AgInS<sub>3</sub>Zn in Cm
functional: PBEsol
formation energy: -0.55 eV/atom

ordered PbZnS<sub>0.5</sub>Se<sub>1.5</sub> in Pm
functional: PBEsol
formation energy: -0.46 eV/atom

PbS<sub>4</sub>Sr<sub>3</sub> in P4/mmm
functional: SevenNet-l3i5 (machine-learned potential)
formation energy: -1.75 eV/atom

Al<sub>5</sub>As<sub>4</sub>In<sub>2</sub>Sb<sub>3</sub> in R3m
functional: PBEsol
formation energy: -0.21 eV/atom